We ran r2SCAN on LaCo$_2$BP in I4mm, no. 107 and found that its resistivity times mean free path along worst axis is 18.1 ×10⁻¹⁶ Ω m².

We ran r2SCAN on Sn-119 Mossbauer data on Y$_6$MgSn$_2$S$_{14}$ in P3, no. 143 and found that its mean isomer shift against CaSnO3 or SnO2 is 1.36 mm/s.

When BeIBr in Ima2, no. 46 is calculated with r2SCAN+rVV10, the mean Bader basin volume (Be) is 2.3 Å³, the mean Bader basin volume (I) is 49.8 Å³ and the mean Bader basin volume (Br) is 39.7 Å³.

We ran r2SCAN+rVV10 shifted to the HSE06 gap on Rb4Dy3ScSe8 in R-3m (remark: 4f levels left out) and found that its calculated onset above band gap is 0.60 eV, its onset of direct absorption at 10 per μm is 3.42 eV, its direct absorption at 589 nm is 0.00 per μm and its efficiency of an ideal solar cell 0.5 μm thick by direct absorption is 4.1 %.

We ran r2SCAN on LaAuZn$_2$ in Cmcm, no. 63 and found that its interband ε2 (0.5 eV) is 76, its interband ε2 (0.75 eV) is 56, its interband ε2 (1 eV) is 37, its interband ε2 (1.25 eV) is 24, its interband ε2 (1.5 eV) is 20 and its interband ε2 (2 eV) is 22.

We ran r2SCAN on Mg$_{0.5}$Zn$_{0.5}$SiO$_3$ orthopyroxene and found that its mean electron effective mass is 0.47 electron masses.

We ran r2SCAN+rVV10 on Ni3MnSe8 in R-3m and found that its states at the Fermi level per eV per atom of its element (Ni 3d) is 0.39, its states at the Fermi level per eV per atom of its element (Mn 3d) is 0.15 and its states at the Fermi level per eV per atom of its element (Se 4p) is 0.35.

We ran r2SCAN with spin–orbit coupling on mercury(II) sulfide in Pmmn, no. 59 and found that its valence spin splitting is 0.00 meV, its valence spin splitting coefficient α is 0.00 eV Å, its conduction spin splitting is 0.00 meV and its conduction spin splitting coefficient α is 0.00 eV Å.